| crystal | space group | system | method | mean lattice thermal conductivity at 300 K by the Boltzmann equation in r2SCAN+U [W/(m K)] | lattice thermal conductivity in r2SCAN+U at 300 K in the worst direction [W/(m K)] | ratio of the lattice thermal conductivity in r2SCAN+U at 300 K in the best direction to that in the worst | mean width of the phonons, as a share of their frequency, in r2SCAN+U at 300 K [%] | share of the lattice thermal conductivity that is tunnelling between modes at 300 K by the Boltzmann equation in r2SCAN+U [%] |
|---|---|---|---|---|---|---|---|---|
| monoclinic CuNaO2 | C2/m, No. 12 | temperature: 300 | Boltzmann equation in r2SCAN+U | 18.55 | 5.91 | 6.8 | 1.8 | 1.14 |
| orthorhombic CuKO2 | Cmcm, No. 63 | temperature: 300 | Boltzmann equation in r2SCAN+U | 6.22 | 2.06 | 6.4 | 2.5 | 4.12 |